Hf-Ta-Ir compound HfTaIr6 (Fm-3m, cubic) by derived from ABINIT (r2SCAN) and from the RPA on formation and cohesion (on r2SCAN's orbitals) → abs(ΔE_f(RPA) − ΔE_f(DFT)) 0.03 eV/atom
titanium nickel silicide TiNi6Si (Fm-3m, cubic) by derived from ABINIT (r2SCAN) and from the RPA on formation and cohesion (on r2SCAN's orbitals) → abs(ΔE_f(RPA) − ΔE_f(DFT)) 0.06 eV/atom
potassium vanadium oxide KVO3 (Pbcm, orthorhombic) by derived from our DFT code (r2SCAN) and from the RPA on formation and cohesion (on r2SCAN's orbitals) → abs(ΔE_f(RPA) − ΔE_f(DFT)) 0.13 eV/atom
hafnium tantalum carbide HfTaC2 (R-3m, rhombohedral) by derived from VASP (r2SCAN) and from the RPA on formation and cohesion (on r2SCAN's orbitals) → abs(ΔE_f(RPA) − ΔE_f(DFT)) 0.00 eV/atom